| Compound | Space group | Functional | Shear modulus (Hill average) [GPa] | Young's modulus (Hill average) [GPa] | Elastic constant C11 [GPa] | Elastic constant C12 [GPa] | Elastic constant C13 [GPa] | Elastic constant C33 [GPa] |
|---|---|---|---|---|---|---|---|---|
| MoRhNi₂ | P3m1 | SevenNet-0 (machine-learned potential) | 51.26 | 144.5 | 352.5 | 282.9 | 176.5 | 412.3 |